{"formula": "Mo3Ti", "sg": "No. 71", "xc": "GGA-PBEsol", "elastic Debye temperature [K]": 425.6}
{"formula": "Al2CaSi2", "sg": "No. 194", "case": "Pb substitutional on Si (Pb(Si)), 1 in 12", "xc": "DFT-LDA", "remark": "doubtful: it includes the strain energy of another functional's geometry", "substitution energy [eV]": 0.6}
{"formula": "GaRh2Hf", "sg": "No. 123", "case": "neutral N interstitial defect (N(i)), 32-atom cell, from the pure elements", "xc": "BEEF-vdW", "remark": "doubtful: it includes the strain energy of another functional's geometry", "defect formation energy [eV]": 0.8}
{"formula": "Ir2CaB2", "case": "slab cut parallel to the (010) plane, about 9 Å thick, with Sr for the outermost Ca", "xc": "BLYP", "density of states within about 0.2 eV of the Fermi level [states/eV per atom]": 0.418}